Calculated properties

crystal, symmetry, case, theory, remark, integrated spin magnetization in the atom's Voronoi volume [electrons]
ordered Hf0.5Zr0.5O2, Pc, "Al_Hf–H_i complex, polar orthorhombic phase, Hf and Zr in alternate (001) planes, charge -1, spin 1/2, about C1 symmetry, nucleus: Hf with 7 O at 2.06 to 2.34 Å, 3.28 Å from the atom with the most spin", PBEsol on HSE06 geometries, this charge is never the stable one, 0.080
monoclinic HfO2, P21/c, "Ba on Hf's site next to Ta on Hf's site, charge 0, spin 1/2, about C1 symmetry, nucleus: Hf with 7 O at 2.00 to 2.77 Å, 2.77 Å from the atom with the most spin", PBEsol on HSE06 geometries, this charge is never the stable one, -0.005